Calculations on interstitial Tc in diamond cubic Si (space group Fd-3m) (charge -1, spin 1, about Td symmetry, nucleus: Si with 4 Si at 2.35 to 2.38 Å and 1 Tc at 2.72 Å, 2.72 Å from the atom with the most spin, mean of 6 alike) with PBEsol on HSE06 geometries (remark: sensitive to the k-mesh; the isotropic part lacks core polarization) yield an isotropic hyperfine interaction with the ²⁹Si nucleus of 5.22 MHz and a ²⁹Si dipolar hyperfine coupling T (A∥ = a_iso + 2T) of -0.07 MHz.